Calculations on vanadium (V, which isn't a vacancy) on Sn's site in rutile SnO2 (space group P42/mnm) (charge 0, spin 1/2, about D2h symmetry, nucleus: V with 6 O at 1.95 to 1.97 Å, part of the defect and with the most spin) with DFT-HSE06 (remark: transition-metal guests' couplings missed their lab check; the orbital term is left out, and may be large) yield a ⁵¹V HFC tensor eigenvalue with the smallest absolute value of 26.9 MHz, a principal ⁵¹V hyperfine coupling constant of intermediate magnitude of -30.9 MHz, a ⁵¹V HFC tensor eigenvalue with the largest absolute value of -330 MHz and an isotropic hyperfine coupling of vanadium-51 due to core polarisation of -262 MHz.